freestanding Hf0.5Zr0.5O2 membrane with (101) faces and 8 cation layers, derived from the polar oIII polymorph (Pca2_1), polar axis c, Hf and Zr in alternate planes, with 1 × (O replaced by NH) on each face per 37 Å² cell | r²SCAN+rVV10 (remark: not checked against measurements) | mean bond length in cation layer 7 (counted from the polarization's positive face) 2.138 Å | mean bond length in cation layer 8 (counted from the polarization's positive face) 2.079 Å